the polar Pca2₁ phase of ZrO2 with 6.25 cat.% Sc and compensating vacancies on 1.56% of O sites (film constrained in plane to the (001) net of the polar phase, biaxially strained by 0%, own lowest-energy orientation, alloy modeled by one Zr30Sc2O63 SQS) was studied in PBEsol (remark: not checked against measurements), where its shortest cell edge in the pseudocubic setting equals 5.050 Å, its length of the middle pseudocubic axis equals 5.081 Å and its longest edge of the pseudocubic cell equals 5.246 Å.
m-HfO2 (P21/c) (epitaxially strained to the (101) plane of the polar phase at -3% biaxial strain, in its own lowest-energy orientation) was studied in PBEsol (remark: not checked against measurements; the monoclinic phase is strongly distorted), where its shortest cell edge in the pseudocubic setting equals 4.867 Å, its length of the middle pseudocubic axis equals 5.196 Å and its longest edge of the pseudocubic cell equals 5.463 Å.
Within HSE06, charge-compensated Sc-doped tetragonal Hf0.5Zr0.5O2 (P42/nmc) with Sc on 18.8% of cation sites and vacancies on 4.69% of O sites (zero pressure, one Hf13Zr13Sc6O61 SQS) (remark: not checked against measurements; the tetragonal cell is distorted, and is tetragonal only on average; nearer to cubic than to tetragonal) is found to have a shortest cell edge in the pseudocubic setting of 5.082 Å, a length of the middle pseudocubic axis of 5.086 Å and a longest edge of the pseudocubic cell of 5.092 Å.
monoclinic (P21/c) Hf0.5Zr0.5O2 with Ca on 3.12% of the cation sites and compensating vacancies on 1.56% of the O sites (clamped to the polar phase's (001) plane at 0% biaxial strain, in its own lowest orientation, one quasi-random Zr16Hf15CaO63 cell) was studied in r2SCAN (remark: not checked against measurements), where its shortest cell edge in the pseudocubic setting equals 5.056 Å, its length of the middle pseudocubic axis equals 5.269 Å and its longest edge of the pseudocubic cell equals 5.309 Å.
charge-compensated Ba-doped tetragonal Hf0.5Zr0.5O2 (P42/nmc) with Ba on 3.12% of cation sites and vacancies on 1.56% of O sites (film constrained in plane to the (111) net of the polar phase, biaxially strained by +3%, own lowest-energy orientation, alloy modeled by one Zr16Hf15BaO63 SQS) was studied in LDA (remark: not checked against measurements; the tetragonal cell is distorted, and is tetragonal only on average), where its shortest cell edge in the pseudocubic setting equals 5.110 Å, its length of the middle pseudocubic axis equals 5.121 Å and its longest edge of the pseudocubic cell equals 5.144 Å.
charge-compensated Mg-doped tetragonal ZrO2 (P42/nmc) with Mg on 6.25% of cation sites and vacancies on 3.12% of O sites (film constrained in plane to the (001) net of the polar phase, biaxially strained by -2%, own lowest-energy orientation, alloy modeled by one Zr30Mg2O62 SQS) was studied in r2SCAN (remark: not checked against measurements), where its shortest cell edge in the pseudocubic setting equals 4.976 Å, its length of the middle pseudocubic axis equals 5.152 Å and its longest edge of the pseudocubic cell equals 5.204 Å.
tetragonal (P42/nmc) ZrO2 with La on 12.5% of the cation sites and F on 6.25% of the anion sites (stress-free, one quasi-random Zr28La4O60F4 cell) was studied in LDA (remark: not checked against measurements; the tetragonal cell is distorted, and is tetragonal only on average), where its shortest cell edge in the pseudocubic setting equals 5.129 Å, its length of the middle pseudocubic axis equals 5.130 Å and its longest edge of the pseudocubic cell equals 5.170 Å.
charge-compensated Nd-doped tetragonal HfO2 (P42/nmc) with Nd on 6.25% of cation sites and vacancies on 1.56% of O sites (film constrained in plane to the (111) net of the polar phase, biaxially strained by -2%, own lowest-energy orientation, alloy modeled by one Hf30Nd2O63 SQS) was studied in r2SCAN+rVV10 (remark: not checked against measurements; the tetragonal cell is distorted, and is tetragonal only on average), where its shortest cell edge in the pseudocubic setting equals 5.076 Å, its length of the middle pseudocubic axis equals 5.089 Å and its longest edge of the pseudocubic cell equals 5.151 Å.
scandium and vanadium co-doped ZrO2, monoclinic P21/c polymorph, 6.25% and 6.25% of cation sites respectively (zero pressure, one Zr28Sc2V2O64 SQS) was studied in r2SCAN+rVV10 (remark: not checked against measurements), where its shortest cell edge in the pseudocubic setting equals 5.105 Å, its length of the middle pseudocubic axis equals 5.182 Å and its longest edge of the pseudocubic cell equals 5.327 Å.
non-polar orthorhombic (Pbcn) HfO2 with Y on 12.5% of the cation sites, Ge on 6.25% of the cation sites and compensating vacancies on 3.12% of the O sites (stress-free, one quasi-random Hf26Y4Ge2O62 cell) was studied in PBEsol (remark: not checked against measurements), where its shortest cell edge in the pseudocubic setting equals 4.970 Å, its length of the middle pseudocubic axis equals 5.184 Å and its longest edge of the pseudocubic cell equals 5.679 Å.
Within PBEsol, polar orthorhombic (Pca21) ZrO2 with Ca on 3.12% of the cation sites and compensating vacancies on 1.56% of the O sites (clamped to the polar phase's (001) plane at +3% biaxial strain, in its own lowest orientation, one quasi-random Zr31CaO63 cell) (remark: not checked against measurements) is found to have a shortest cell edge in the pseudocubic setting of 4.962 Å, a length of the middle pseudocubic axis of 5.206 Å and a longest edge of the pseudocubic cell of 5.417 Å.
charge-compensated Ca-doped tetragonal HfO2 (P42/nmc) with Ca on 6.25% of cation sites and vacancies on 3.12% of O sites (film constrained in plane to the (001) net of the polar phase, biaxially strained by -2%, own lowest-energy orientation, alloy modeled by one Hf30Ca2O62 SQS) was studied in PBEsol (remark: not checked against measurements; the tetragonal cell is distorted, and is tetragonal only on average), where its shortest cell edge in the pseudocubic setting equals 4.921 Å, its length of the middle pseudocubic axis equals 5.133 Å and its longest edge of the pseudocubic cell equals 5.143 Å.
Within LDA, non-polar orthorhombic (Pbcn) HfO2 with Cd on 3.12% of the cation sites and compensating vacancies on 1.56% of the O sites (stress-free, one quasi-random Hf31CdO63 cell) (remark: not checked against measurements) is found to have a shortest cell edge in the pseudocubic setting of 4.909 Å, a length of the middle pseudocubic axis of 5.142 Å and a longest edge of the pseudocubic cell of 5.600 Å.
non-polar orthorhombic (Pbcn) HfO2 with Mn on 3.12% of the cation sites and compensating vacancies on 1.56% of the O sites (stress-free, one quasi-random Hf31MnO63 cell) was studied in LDA (remark: not checked against measurements), where its shortest cell edge in the pseudocubic setting equals 4.891 Å, its length of the middle pseudocubic axis equals 5.146 Å and its longest edge of the pseudocubic cell equals 5.621 Å.
Within HSE06, monoclinic P21/c HfO2 with 18.8% cation-site Cr doping and 4.69% of O sites vacant for charge compensation (zero pressure, one Hf26Cr6O61 SQS) (remark: not checked against measurements) is found to have a shortest cell edge in the pseudocubic setting of 5.102 Å, a length of the middle pseudocubic axis of 5.119 Å and a longest edge of the pseudocubic cell of 5.271 Å.
monoclinic (P21/c) HfO2 with Si on 3.12% of the cation sites and Ti on 3.12% of the cation sites (stress-free, one quasi-random Hf30SiTiO64 cell) was studied in r2SCAN (remark: not checked against measurements), where its shortest cell edge in the pseudocubic setting equals 5.097 Å, its length of the middle pseudocubic axis equals 5.138 Å and its longest edge of the pseudocubic cell equals 5.315 Å.
Within r2SCAN, monoclinic (P21/c) HfO2 with Ce on 3.12% of the cation sites (stress-free, one quasi-random Hf31CeO64 cell) is found to have a shortest cell edge in the pseudocubic setting of 5.129 Å, a length of the middle pseudocubic axis of 5.192 Å and a longest edge of the pseudocubic cell of 5.308 Å.
Within r2SCAN, (Gd, Ce)-codoped Hf0.5Zr0.5O2 in the antipolar Pbca structure (6.25% and 3.12% cation substitution, respectively, with compensating vacancies at 1.56% of O sites) (zero pressure, one Zr15Hf14Gd2CeO63 SQS) (remark: not checked against measurements) is found to have a shortest cell edge in the pseudocubic setting of 5.066 Å, a length of the middle pseudocubic axis of 5.127 Å and a longest edge of the pseudocubic cell of 5.270 Å.
Within PBEsol, tetragonal (P42/nmc) Hf0.5Zr0.5O2 doped with Sn on 6.25% of the cation sites, plus uncompensated vacancies on 3.12% of the O sites (zero pressure, one Hf15Zr15Sn2O62 SQS) (remark: not checked against measurements) is found to have a shortest cell edge in the pseudocubic setting of 5.069 Å, a length of the middle pseudocubic axis of 5.074 Å and a longest edge of the pseudocubic cell of 5.179 Å.
Within PBEsol, (Gd,Ta)-codoped Hf0.5Zr0.5O2 in the non-polar Pbcn phase, with Gd on 6.25% and Ta on 6.25% of cation sites (zero pressure, one Hf14Zr14Gd2Ta2O64 SQS) (remark: not checked against measurements) is found to have a shortest cell edge in the pseudocubic setting of 4.969 Å, a length of the middle pseudocubic axis of 5.201 Å and a longest edge of the pseudocubic cell of 5.696 Å.
Within r2SCAN, Ce-doped t-ZrO2 (P42/nmc, 6.25% Ce on cation sites) (film constrained in plane to the (111) net of the polar phase, biaxially strained by +2%, own lowest-energy orientation, alloy modeled by one Zr30Ce2O64 SQS) (remark: not checked against measurements; the tetragonal cell is distorted, and is tetragonal only on average) is found to have a shortest cell edge in the pseudocubic setting of 5.145 Å, a length of the middle pseudocubic axis of 5.149 Å and a longest edge of the pseudocubic cell of 5.297 Å.
Yb:HfO2 in the antipolar Pbca phase, 6.25 cation% Yb, with compensating V_O on 1.56% of O sites (zero pressure, one Hf30Yb2O63 SQS) was studied in r2SCAN (remark: not checked against measurements), where its shortest cell edge in the pseudocubic setting equals 5.019 Å, its length of the middle pseudocubic axis equals 5.088 Å and its longest edge of the pseudocubic cell equals 5.240 Å.
monoclinic P21/c HfO2 with 6.25% cation-site La doping and 1.56% of O sites vacant for charge compensation (film constrained in plane to the (111) net of the polar phase, biaxially strained by +1%, own lowest-energy orientation, alloy modeled by one Hf30La2O63 SQS) was studied in LDA (remark: not checked against measurements), where its shortest cell edge in the pseudocubic setting equals 4.903 Å, its length of the middle pseudocubic axis equals 5.051 Å and its longest edge of the pseudocubic cell equals 5.262 Å.
antipolar o-HfO2 (Pbca) with Ti substituted at 6.25% of the cation sites (film constrained in plane to the (001) net of the polar phase, biaxially strained by -2%, own lowest-energy orientation, alloy modeled by one Hf30Ti2O64 SQS) was studied in LDA (remark: not checked against measurements), where its shortest cell edge in the pseudocubic setting equals 4.859 Å, its length of the middle pseudocubic axis equals 5.067 Å and its longest edge of the pseudocubic cell equals 5.164 Å.